[RPBE] adsorbed S atom on the bare (0001) surface of ruthenium, coverage of 0.99 nm⁻² (remark: the same calculation in r2SCAN+rVV10 missed its lab check): electronic adsorption energy ΔE_ads, exothermic negative = -5.30 eV
[RPBE//rev-vdW-DF2] surface-bound H2 on (001)-oriented, Mo/N-terminated beta-phase Mo2N (remark: the same calculation in rev-vdW-DF2 missed its lab check): adsorbate binding energy (negative = attractive) = -0.33 eV
[RPBE//rev-vdW-DF2] SiCl3N(CH3)2 adsorbed on the ScSi (010) face terminated by scandium and silicon (c axis shortest, b axis longest) (remark: the same calculation in rev-vdW-DF2 missed its lab check; some starts fell apart, so it may be short-lived): adsorbate binding energy (negative = attractive) = 0.24 eV, formation energy referenced to gas-phase CH4, NH3, SiH4, HCl and H2 = 0.05 eV
[HSE06-D3//r²SCAN+rVV10] SiF4 adsorbed on hydroxylated anatase TiO2(001), with 4.7 terminal OH per nm², coverage 0.78 per nm², intact (remark: not checked against measurements; distant slab atoms move, so it may depend on the cell's size; the real surface's reconstruction is left out): electronic adsorption energy ΔE_ads, exothermic negative = -1.02 eV
[HSE06-D3//r²SCAN+rVV10] thiophene adsorbed on dried amorphous SiO2, with strained, exposed Si and 1.4 free OH per nm², coverage 0.69 per nm², intact (remark: the same calculation in r2SCAN+rVV10 missed its lab check; one small patch, and a learned potential made the glass; the surface is metastable, as it has a lower form): electronic adsorption energy ΔE_ads, exothermic negative = -0.73 eV
[rev-vdW-DF2//r²SCAN+rVV10] SiCl4 adsorbed on bare Ge(100), with buckled dimers (p(2×2)), coverage 0.78 per nm², intact (remark: the same calculation in r2SCAN+rVV10 missed its lab check; at best metastable, as a reacted form is lower in r2SCAN+rVV10): electronic adsorption energy ΔE_ads, exothermic negative = -0.39 eV
[optB88-vdW//rev-vdW-DF2] Co(CO)3(NO) on Si-terminated CoSi2(111) with 3.6 preadsorbed CO per nm², lateral cell area: 1.12 nm² (remark: the same calculation in rev-vdW-DF2 missed its lab check on clean surfaces): adsorbate binding energy (negative = attractive) = -0.62 eV, coverage-induced change in adsorption energy from the clean surface (positive if weaker) = -0.10 eV
[HSE06-D3//r²SCAN+rVV10] CF adsorbed on the amorphous Al2O3 surface carrying 7.2 OH per square nanometre, molecular adsorption, coverage 0.90 nm⁻² (remark: not checked against measurements; one small patch, and a learned potential made the glass; the surface is metastable, as it has a lower form; at best metastable, as a reacted form is lower in r2SCAN+rVV10; a bond of the surface opens): electronic adsorption energy ΔE_ads, exothermic negative = -1.70 eV
[RPBE-D3//r²SCAN+rVV10] pyridine adsorbed on bare monoclinic HfO2(001), molecular adsorption, coverage 0.95 nm⁻² (remark: the surface is metastable, as it has a lower form; a bond of the surface opens): electronic adsorption energy ΔE_ads, exothermic negative = -1.71 eV
[RPA@PBEsol//r²SCAN+rVV10] HF/Si(111):OH, with each top-layer Si bonded to a single OH, molecular adsorption, coverage 0.87 nm⁻² (remark: not checked against measurements; an idealized termination): electronic adsorption energy ΔE_ads, exothermic negative = -0.58 eV
[optB88-vdW//rev-vdW-DF2] atomic Cl adsorbed on Al/Ni-terminated NiAl(110) precovered with 7.5 AlCl per nm², 0.94 nm² cell (remark: the same calculation in rev-vdW-DF2 missed its lab check on clean surfaces; the layer rearranges into a higher form than its reference, and a lower one may exist; an adsorbed state may be short-lived): adsorbate binding energy (negative = attractive) = -2.04 eV, coverage-induced change in adsorption energy from the clean surface (positive if weaker) = 1.24 eV
[optB88-vdW//rev-vdW-DF2] CH3* on Al/Sc-terminated Al3Sc(111) precovered with 16.4 Al*/nm², lateral cell area: 1.16 nm² (remark: the same calculation in rev-vdW-DF2 missed its lab check on clean surfaces; the surface itself rearranges): adsorbate binding energy (negative = attractive) = -2.73 eV, coverage-induced change in adsorption energy from the clean surface (positive if weaker) = -0.59 eV
[vdW-DF2] EtCOOH adsorbed on TiN(111), with a full layer of O in the places of the next N, molecular adsorption, coverage 1.08 nm⁻² (remark: not checked against measurements; an idealized termination; at best metastable, as a reacted form is lower in r2SCAN+rVV10; a bond of the surface opens): electronic adsorption energy ΔE_ads, exothermic negative = -1.25 eV
[rev-vdW-DF2] CH2CHCHCO on Ir(211) (remark: this method missed its lab check): adsorbate binding energy (negative = attractive) = -3.54 eV, E_form (ref. CH4(g), H2O(g), H2(g)) = 2.88 eV
[RPBE//rev-vdW-DF2] C2H4 on the Si/Ti-terminated C54 TiSi2(131) surface (a < b < c setting) (remark: the same calculation in rev-vdW-DF2 missed its lab check): adsorbate binding energy (negative = attractive) = -0.65 eV, reaction energy of formation from gaseous CH4 and gaseous H2 = 1.78 eV
[vdW-DF2] SiMe3(OH) adsorbed on bare NiSi(010), in the setting Pnma, whose b is the shortest axis, molecular adsorption, coverage 0.89 nm⁻² (remark: not checked against measurements; the thin slab distorts; the surface is metastable, as it has a lower form): electronic adsorption energy ΔE_ads, exothermic negative = -0.75 eV
[HSE06-D3//r²SCAN+rVV10] SiMe3Cl adsorbed on a free monolayer of WSe2, coverage 0.66 per nm², intact (remark: not checked against measurements): electronic adsorption energy ΔE_ads, exothermic negative = -0.62 eV
[rev-vdW-DF2//r²SCAN+rVV10] H2O adsorbed on a free monolayer of h-BN, coverage 0.74 per nm², intact (remark: not checked against measurements): electronic adsorption energy ΔE_ads, exothermic negative = -0.13 eV
[ωB97M-V//r²SCAN+rVV10] TaCl5 on clean amorphous InGaZnO4, molecular adsorption, coverage 0.86 nm⁻² (remark: not checked against measurements; partly dissociated, with a bond stretched by over 18%; one small patch, and a learned potential made the glass; a bond of the surface opens): electronic adsorption energy ΔE_ads, exothermic negative = -3.78 eV
[r²SCAN+rVV10] SiCl4 on InP(100)(2×2) terminated by P dimers carrying one H per dimer, molecular adsorption, coverage 0.72 nm⁻² (remark: not checked against measurements; at best metastable, as a reacted form is lower in r2SCAN+rVV10): electronic adsorption energy ΔE_ads, exothermic negative = -0.48 eV
[r²SCAN+rVV10//rev-vdW-DF2] AlHCl2 on Mo(110) (remark: the same calculation in rev-vdW-DF2 missed its lab check; some starts fell apart, so it may be short-lived): adsorbate binding energy (negative = attractive) = -2.93 eV, formation energy E_f with respect to solid aluminum and gaseous HCl and H2 = -4.61 eV
[HSE06-D3//r²SCAN+rVV10] BuOH adsorbed on β-Si3N4(0001) with 6.0 F and 6.0 NH per nm², molecular adsorption, coverage 0.67 nm⁻² (remark: not checked against measurements): electronic adsorption energy ΔE_ads, exothermic negative = -0.63 eV
[r²SCAN+rVV10//rev-vdW-DF2] WI3 adsorbed on Si-terminated tetragonal WSi2(112) (remark: the same calculation in rev-vdW-DF2 missed its lab check): adsorbate binding energy (negative = attractive) = -6.11 eV, formation energy E_f with respect to solid tungsten and gaseous HI and H2 = -4.50 eV
[r²SCAN+rVV10] HCl adsorption complex on clean Re(0001), molecular adsorption, coverage 0.95 nm⁻² (remark: this method missed its lab check; at best metastable, as a reacted form is lower in r2SCAN+rVV10): electronic adsorption energy ΔE_ads, exothermic negative = -0.41 eV